We ran r²SCAN on SiC (space group P6_3mc, hexagonal) (4H, (11-20)[0001] shear, all other stress components relaxed) (remark: this method missed its lab check; in r2SCAN an instability sets in before the peak) and found that its τ_ideal (true shear stress, first peak) is 46.0 GPa and its theoretical strength as a fraction of the shear modulus (τth/μ) is 0.266.
We ran RPBE on an Zn(0001) substrate with a pseudomorphic Rh coating (remark: the same calculation in r2SCAN+rVV10 missed its lab check on wetting) and found that its ΔE per atom for adding monolayer 1 from unstrained bulk metal (< 0 for wetting) is 0.37 eV, its differential formation energy per atom of monolayer 2 (reference: unstrained bulk metal) is 0.19 eV, its differential formation energy per atom of monolayer 3 (reference: unstrained bulk metal) is -0.04 eV, its change in surface energy on adding the first monolayer, relative to the bulk metal is 0.96 J/m2, its binding energy per atom of the first monolayer relative to free atoms (positive = bound) is 4.62 eV and its energy per atom for the first ML to go subsurface, under the outermost substrate layer is -0.66 eV.
We ran LAK on r2SCAN geometries on an O atom (bonded to 1 In and 3 Zn; 3.12 Å from the defect) at an O vacancy holding one H (charge +1; as H on metal; the missing O was bonded to 1 In, 1 Ga and 2 Zn; nearest metals Zn at 2.0 Å, Zn at 2.0 Å, Ga at 2.2 Å, In at 2.9 Å and Zn at 3.1 Å) in amorphous In-Ga-Zn oxide (In:Ga:Zn = 2:1:2) (remark: such values missed their lab check; a learned potential made the glass; includes a lasting rearrangement of the glass) and found that its ¹⁷O QCC (C_Q) is -1.30 MHz.
We ran PBE0-D3(BJ) on r2SCAN+rVV10 geometries on the reaction Si-C + NH3 → Si-NH2 + H-C of one molecule with one Si-C bond in H-containing amorphous SiBCN (8 at.% H, simulated as Si28B24N54C8H10) (scission of a representative 1.82 Å bond, with 3 N and 1 C around the attacked silicon and 2 B and 2 Si around the leaving carbon, whose other bonds lie 104°, 111° and 119° from it) (remark: not checked against measurements; the glass is a bond-switching model; other bonds change too; this glass's gap and easiest reactions may be those of defects) and found that its energy of the molecular precursor state relative to the gas-phase molecule plus the empty glass is 8.02 eV.
When P at the Σ5 (210)[001] symmetric tilt grain boundary in fcc Ir (substitutional at Ir site, 1.21 solute atoms/nm²) is calculated with r2SCAN + Landauer transport (remark: this method missed its lab check on pure metals' clean boundaries; may not be converged), the impurity-induced excess boundary resistance (resistance × area) is 0.108 fΩ m², the AR is 0.563 fΩ m², the average electron reflection coefficient is 53.6 % and the ballistic Landauer conductance per unit area is 0.9518 ×10¹⁵ S/m².
We ran ωB97M-V//ωB97X-D3(BJ) on the gas-phase dissociative electron attachment e⁻ + n-C5H12 → CH3CHCH2CH2CH3⁻ + H (parent molecule: pentane) (remark: not checked against measurements) and found that its 0 K thermochemical limit for the reaction is 4.30 eV.
We ran HSE06 on r2SCAN+rVV10 geometries on polar orthorhombic (Pca21) HfO2 with Al on 18.8% of the cation sites and compensating vacancies on 4.69% of the O sites (stress-free, one quasi-random Hf26Al6O61 cell) (remark: not checked against measurements; the polar phase is strongly distorted) and found that its calculated band gap (counting any defect levels) is 5.53 eV.
We ran HSE06 on a C_Pb center in tetragonal PbTiO3 (atoms exchanged with reservoirs of the pure elements) (remark: not checked against measurements) and found that its formation energy for EF in the middle of the band gap is 2.13 eV, its ground-state defect charge for EF − EV = Eg/2 is 2 e and its formation energy (charge +2, Fermi level at VBM) is -1.02 eV.
When the reaction Ta(N(CH3)2)2(NH)* → Ta(HN(CH3)2)(N(CH3)2)N* on N-terminated ε-TaN(10-11) is calculated with RPBE//rev-vdW-DF2 (remark: this method puts whole depositions too far uphill), the ΔE_rxn (species adsorbed separately) is 0.63 eV.
When a surface Ru atom (bonded to 9 Ru, and to Cl and Hf of the adsorbate; level with the adsorbate-free surface's top heavy atom) beside intact adsorbed HfCl4 on adsorbate-free Ru (0001) facet (adsorption density 0.99 nm⁻²) is calculated with r2SCAN+rVV10, the minimum Ru–Ru bond length is 2.58 Å, the Ru-Ru bond length (max) is 2.82 Å, the surface–adsorbate Ru–Cl bond length is 2.45 Å and the surface–adsorbate Ru–Hf bond length is 3.05 Å.
When the gas-phase dissociative electron attachment e⁻ + GeH2(iPr) → GeH(iPr) + H⁻ is calculated with PBE0-D3(BJ)//ωB97X-D3(BJ) (remark: not checked against measurements), the 0 K thermochemical limit for the reaction is 1.83 eV.
When the reaction Rh(CH2CHCH2)3* → Rh(CH2CHCH2)2* + CH2CHCH2* on Si-terminated MnP-type RhSi(011) (axes b < a < c) is calculated with optB88-vdW//rev-vdW-DF2 (remark: the same calculation in rev-vdW-DF2 missed its lab check; no saddle, and the path may rise further), the barrier along the proposed path, relative to the adsorbed reactant is 0.26 eV and the E_max of the proposed path vs. gas-phase reactant is -1.16 eV.
We ran PBEsol on HSE06 geometries on C_N-O_i in beta-Si3N4 (charge 0, spin 1/2, on the N site with 3 Si at a mean 1.74 Å, about Cs symmetry, nucleus: Si with 3 N at 1.71 to 1.74 Å and 1 C at 1.85 Å, 2.4 Å from the atom with the most spin) and found that its net spin within the atom's Voronoi cell is 0.004 electrons.
We ran RPBE on a regular Si-Si bond near the interface of SiO2 on Si0.75Ge0.25(001) strained to Si (1.6 Å into the Si0.75Ge0.25 from interface 1, total charge 0, reaction: among the atoms of Si-Si + H2O, a step that breaks Si-Si and O-H and forms Si-O, Si-H and Si-O) (remark: one path at one site in one model; not checked against measurements) and found that its ΔEIS vs. neutral site + H2O(g) is 0.37 eV and its final-state energy, EFS, with the bare neutral site and H2O in the gas phase as the energy zero is 0.79 eV.
We ran GGA-PBEsol on HfO2 (Pca2₁) ((101) growth plane, -2% biaxial strain) (remark: not checked against measurements) and found that its lattice parameter a is 5.227 Å, its b lattice parameter is 4.917 Å and its unit-cell parameter c is 5.035 Å.
We ran rev-vdW-DF2 on HfCl4 adsorbed on bare Mo(110) (coverage 0.89 per nm², intact) (remark: the same calculation in r2SCAN+rVV10 missed its lab check) and found that its adsorption energy (negative if bound) is -2.89 eV.
When Sr3In11 (space group Immm) (r2SCAN structure, axes a < b < c) is calculated with HSE06, the G/A (ballistic) across (111) is 0.372 ×10¹⁵ S/m².
We ran ωB97M(2)//PBE0-D3(BJ) on the gas-phase reaction SiMe3(NH2) → SiMe2(NH2) + Me and found that its bond dissociation energy at 298 K (as an enthalpy) is 388.5 kJ/mol.
We ran RPBE on Al on the Si sublattice at the Σ5 (310)[001] symmetric tilt GB of NiSi2 with the fluorite structure (A = 0.92 nm² per solute) (remark: not checked against measurements; the fracture surfaces are metastable; the cut leaves faces that lie above the crystal's plain ones) and found that its change in ideal work of separation per segregant atom, Rice-Wang thermodynamic model, segregant at its most favourable site on either fracture surface (negative if embrittling) is 0.19 eV.
When V3GeC (space group Cmcm, orthorhombic) (crystal structure from r2SCAN, cell edges a, c, b in order of increasing length) is calculated with r2SCAN + spin-orbit coupling + Boltzmann transport with a constant mean free path (remark: the same calculation in r2SCAN missed its lab check; so anisotropic that a polycrystal's value can lie far from the mean), the apparent carrier concentration from the magnitude of the mean Hall coefficient at 295 K is 2.15 ×10²² cm⁻³ and the Hall mobility per nm of mean free path at 295 K is 1.89 cm2/V·s.
When breakdown of SiH3SiH2 already adsorbed on Ni/Si-terminated NiSi(111) into SiH3* and SiH2* is calculated with harmonic transition-state theory on optB88-vdW//rev-vdW-DF2 (remark: the same calculation in rev-vdW-DF2 missed its lab check on barriers; the saddle has no imaginary mode on a rigid slab; an earlier saddle may be higher), the log10 of the forward rate constant in s⁻¹ at 200 °C is 8.6, the log10 of the forward rate constant in s⁻¹ at 300 °C is 9.1, the log10 of the forward rate constant in s⁻¹ at 400 °C is 9.5 and the log10 of the reverse rate constant in s⁻¹ at 300 °C, per site at unit coverages is 4.8.
We ran r2SCAN+rVV10 on polar orthorhombic (Pca21) ZrO2 with Ba on 3.12% of the cation sites and compensating vacancies on 1.56% of the O sites ((001) film at +1% biaxial strain, one quasi-random Zr31BaO63 cell) and found that its volume per cation is 34.70 Å3, its average polar anion displacement relative to the fluorite structure is 0.278 Å and its in-plane film stress, averaged over the two in-plane directions (tensile > 0) is 4.0 GPa.
We ran LAK + Boltzmann transport with a constant mean free path on HfNi3 (space group P63/mmc) (r2SCAN structure) (remark: the same calculation in r2SCAN missed its lab check; the mean Hall coefficient's sign depends on the scattering that is assumed; so anisotropic that a polycrystal's value can lie far from the mean) and found that its ordinary RH (B ∥ a, B → 0, 295 K) is -10.0 ×10⁻¹⁰ m³/C, its low-field ordinary Hall coefficient RH at 295 K for B ∥ c is 12.8 ×10⁻¹⁰ m³/C and its ordinary Hall coefficient R0 in the weak-field limit at 295 K, averaged over directions (negative for electron-like carriers) is -2.40 ×10⁻¹⁰ m³/C.
We ran r2SCAN-D4//ωB97X-D3(BJ) on the gas-phase dissociative electron attachment e⁻ + Me2SO → CH3S(O)CH2⁻ + H (parent molecule: dimethyl sulfoxide) (remark: not checked against measurements) and found that its 0 K thermochemical limit for the reaction is 2.64 eV.